Computed values

NiBSb2 [Cmmm]
functional: r²SCAN+rVV10
total magnetic moment per atom: 0.00 μB per atom

Li2CoFeAlS5 [P1]
functional: r2SCAN meta-GGA
bulk modulus B: 52 GPa

copper oxide CuO [Pbcm]
functional: r²SCAN+U+rVV10
E_form: -0.79 eV/atom
expt.: CuO (tenorite, C2/c): formation enthalpy -157.3 kJ/mol (298 K)

Bi2PdHfSe6 [C2/m]
functional: r²SCAN+rVV10
total magnetic moment per atom: 0.00 μB per atom

Na2Ba9Ni4O18 [P321]
functional: r2SCAN meta-GGA
total magnetic moment per atom: 0.00 μB per atom

Cu3AsP [P-3m1]
functional: PET-MAD, harmonic, on a structure that the potential relaxed and DFT didn't
lowest Γ-point optical phonon frequency from a machine-learned potential (negative if imaginary): 8 1/cm
highest Γ-point phonon frequency without LO-TO splitting (machine-learning potential): 338 1/cm
phonon ω_min over cell-doubling q (ML potential, < 0 if imaginary): -20 1/cm
MLIP minimum phonon frequency ω_min (negative if imaginary, otherwise 0): -20 1/cm
MLIP maximum phonon frequency: 342 1/cm

Sr2ZnGeS5 [P2_1/c]
functional: r2SCAN meta-GGA
cell volume per atom: 24.1 Å³/atom

V2OS3 [C2/m]
functional: r²SCAN+rVV10
remark: the magnetic order is undecided
total magnetic moment per atom: 0.33 μB per atom

YAuF6 [Pna21]
functional: r²SCAN+rVV10
total magnetic moment per atom: 0.00 μB per atom

Ni-Sn compound Ni9Sn [P4/mmm], (100) surface
functional: r2SCAN meta-GGA
surface energy per unit area: 2.22 J/m²

Sc-Ni-Ag-Bi compound ScNiAg3Bi3 [P3m1]
functional: r²SCAN+rVV10
volumetric mass density: 8.81 g/cc
energy relative to competing phases: 246 meV per atom
cohesive energy: 3.31 eV/atom
DOS at EF: 0.46 per eV per atom

magnesium nickel boride Mg2NiB2 [P4/mbm]
functional: r2SCAN meta-GGA
bulk modulus B: 123 GPa

eta-Mn3N2(001) surface
functional: r2SCAN meta-GGA
surface energy per unit area: 1.21 J/m²

Ti3MnC4 [Pm-3m], double counting: fixed, bands: r2scan, kelvin: 600
functional: r²SCAN+DMFT at 600 K with a fixed double counting
spectral weight on magnetic ions normalised to the total at the poorer edge of the DMFT energy gap, assigned 0 if there is no gap or a broad band sets it: 0.00 %

Cr3Ge [P4/mmm]
functional: r2SCAN meta-GGA
cell volume per atom: 14.1 Å³/atom

Ta2NiO4Se2 [P-1]
functional: r²SCAN+rVV10
highest magnetic moment on any atom: 1.30 Bohr magnetons
net magnetization: 0.00 T
E(lowest non-FM order) − E(FM): -99 meV per magnetic atom

tungsten osmium carbide W3OsC4 [P-6m2]
functional: r2SCAN meta-GGA
E_form: 0.03 eV/atom

cobalt palladium zirconium oxide CoPd2ZrO6 [Imma]
functional: r²SCAN+U
total magnetic moment per atom: 0.00 μB per atom

CaPbMn2O6 [Pmc21]
functional: r²SCAN+U
bulk modulus B: 162 GPa

Mo-Rh compound MoRh8 [P-6m2]
functional: linear response in r²SCAN
EPC constant λ calculated with r2SCAN: 0.45

(KrF2)(ClF5) [P2_12_12_1]
functional: r²SCAN+rVV10
shear modulus μ: 4 GPa
modulus of elasticity in tension: 11 GPa

titanium iron cobalt boride Ti3FeCo4B2 [P4/mbm], compare: mixture
functional: BEEF-vdW against the same mixture relaxed again
BEEF-vdW energy relative to the mixture of competing phases: -23 meV per atom

gold vanadium oxide AuV3O6 [P2/m]
functional: r²SCAN+U
remark: without spin-orbit coupling
calculated Eg: 0.06 eV

ε-InSe [P-6m2], (10-12) surface
functional: r²SCAN+rVV10
remark: may be polar
surface energy per unit area: 0.68 J/m²